Calculated properties

When K3BrCl2F6 (C2/m) is calculated with GAM, the average electron effective mass is 1.16 m₀.

When Y6ZnGeN8 (P-42m) is calculated with r2SCAN+D3(BJ), the average electron effective mass is 0.29 m₀.

When Sr4As2ClBr (P2/m) is calculated with r2SCAN+D4 (remark: doubtful), the average electron effective mass is 0.44 m₀.

We ran r2SCAN+rVV10 on Sn5Pb3O12 (P1) and found that its average electron effective mass is 1.05 m₀.

We ran r2SCAN+rVV10 on ordered Si0.1Ge0.9 (No. 119) (remark: doubtful) and found that its average electron effective mass is 0.14 m₀.

We ran r2SCAN+SOC on half-Heusler NbIrGe and found that its average electron effective mass is 0.25 m₀.

We ran r2SCAN+D4 on Mg2Zn3Se4Te (No. 44) and found that its average electron effective mass is 0.16 m₀.

We ran DFT (LDA) on LiY2C3O9F (No. 187) and found that its average electron effective mass is 1.18 m₀.

We ran DFT (LDA) on NaLiS (No. 216) and found that its average electron effective mass is 0.32 m₀.

When Ba3GeSe5 (No. 140) is calculated with DFT-PBEsol, the average electron effective mass is 0.52 m₀.

When Ca3Se2Te (No. 164) is calculated with DFT-r2SCAN, the average electron effective mass is 0.39 m₀.

We ran DFT-r2SCAN on TlCl2Br (Cm) and found that its average electron effective mass is 0.55 m₀.

When GeAlSbSe (No. 156) is calculated with rVV10, the average electron effective mass is 0.18 m₀.

When SrCdOSe (No. 186) is calculated with DFT-PBEsol, the average electron effective mass is 0.18 m₀.

We ran DFT-r2SCAN on CsRbS (No. 131) and found that its average electron effective mass is 0.36 m₀.

We ran MS1 on CaSb2TiO6 (No. 146) (remark: doubtful) and found that its average electron effective mass is 3.17 m₀.

When GaAl2B2P5 (No. 44) is calculated with BEEF-vdW, the average electron effective mass is 0.39 m₀.

When KTlH2Br4 (No. 97) is calculated with DFT-PBEsol (remark: doubtful), the average electron effective mass is 0.40 m₀.

We ran mBEEF on CsScCdBr6 (P312) (remark: doubtful) and found that its average electron effective mass is 1.57 m₀.

We ran mBEEF on LaInSe3 (Pnma) and found that its average electron effective mass is 0.62 m₀.

When Al7P4SbAs2 (No. 1) is calculated with DFT-PBEsol (remark: doubtful), the average electron effective mass is 0.31 m₀.

When ordered MgS0.6Se0.4 (No. 8) is calculated with BLYP, the average electron effective mass is 0.23 m₀.

When Mg2Hg4Se3S3 (No. 1) is calculated with DFT-PBEsol (remark: doubtful: it relaxed to a cell whose proportions differ from the given one's by over 8%), the average electron effective mass is 0.04 m₀.

We ran DFT (LDA) on Sn2GeSiO8 (No. 12) and found that its average electron effective mass is 0.24 m₀.